First-principles data

We ran r²SCANh on Ca7Sn16TaO32 in P1 (remark: the magnetic order is undecided) and found that its site magnetic moment (max.) is 0.26 μ_B and its Js is 0.01 T.
We ran PBEsol on BaAl5 in P6/mmm, no. 191 and found that its magnetization M is 0.00 μ_B/atom.